DFT results

Task: estimate the rVV10 result for S2 Se4 Ti2 W1 [#8].
Answer: density of states within about 0.2 eV of the Fermi level 0.501 states/eV per atom, shear modulus (Hill average) 22.96 GPa, Young's modulus (Hill average) 59.25 GPa and Poisson's ratio (Hill average) 0.290

Task: estimate the optB86b-vdW result for Ga3PSb2 [P3m1] (+1.5% shear strain between [0001] and [11-20]).
Answer: density of states within about 0.2 eV of the Fermi level 0.050 states/eV per atom

Task: estimate the DFT (LDA) result for WNbSiGe [Pmm2].
Answer: density of states within about 0.2 eV of the Fermi level 0.559 states/eV per atom

Task: estimate the DFT-PBEsol result for Cu1 Ge1 Lu1 [#186].
Answer: density of states within about 0.2 eV of the Fermi level 0.151 states/eV per atom, shear modulus (Hill average) 70.69 GPa, Young's modulus (Hill average) 173.9 GPa, elastic constant C11 213.3 GPa, elastic constant C12 79.24 GPa and elastic constant C13 63.21 GPa